| Compound | Space group | Method | Result |
|---|---|---|---|
| La<sub>4</sub>BiSb<sub>2</sub>As | P2/m | r2SCAN+rVV10 | average Bader charge of La 1.61 e; average Bader charge of Bi -1.52 e; average Bader charge of Sb -1.60 e; average Bader charge of As -1.71 e |
| Rb2Zr(IO3)6 | R-3 | r2SCAN + SOC | spin-splitting energy ΔE (VB) 0.00 meV; spin-splitting coefficient α<sub>VB</sub> 0.00 eV Å; conduction-band spin splitting 0.00 meV; spin-splitting parameter α of the conduction band 0.00 eV Å |